Calculated properties

We ran PBEsol on K2HgSnSe4 (#121) (at 1 GPa) and found that its calculated band gap is 1.48 eV. Experimentally, K2HgSnSe4 (tetragonal) at ambient pressure has a band gap of 2.01 eV.
When Cd5Hg2S6Se (#44) is calculated with Stillinger-Weber (force field), the lowest optical phonon at the zone centre (negative if imaginary) is 40.10 cm⁻¹.
When Ca3ZnAl3Ge2 (#189) is calculated with SOGGA, the calculated band gap is 0.00 eV.
When Nb3Ge5As (#5) is calculated with PET-MAD-S 1.6 (machine-learned potential) (remark: without LO-TO splitting), the top optical phonon is 249 cm⁻¹.